- Ca-Ag-Zn compound Ca$_{3}$Ag$_{2}$Zn (space group Cmmm): PET-MAD-S 1.6 (machine-learned potential) (remark: without LO-TO splitting) top zone-centre optical mode 181 cm⁻¹
- MgTlO$_{6}$I (space group P312), P = 12 GPa: DFT-HSE06 minimum optical phonon frequency ω$_{min}$ at the Γ point (imaginary modes negative) 92.66 cm⁻¹